Simulation summary

Formula; System; Functional; Remark; Shortest Sn–Br bond length [Å]; Longest Sn–Br bond length [Å]; Sn(adsorbate)-O(surface) bond distance [Å]; Height z (z = 0 at the top heavy atom of the adsorbate-free surface) [Å]
hydroxylated alpha-phase Al2O3 (0001) with 15.3 × 10¹⁴ bridging OH groups per cm²; Sn atom (bonded to 4 Br, and to O of the surface) of intact adsorbed SnBr4, coverage 0.73 per nm²; r²SCAN+rVV10; a bond of the surface opens; 2.55; 2.60; 2.08; 2.5